{"compound": "Mg2ScTiRh2Pt2", "space_group": "P-42m", "method": "MS-B86bl", "remark": "doubtful: it includes the strain energy of another functional's geometry", "formation energy referenced to the P-42m phases of MgScRhPt and MgTiRhPt [meV atom⁻¹]": 11.64}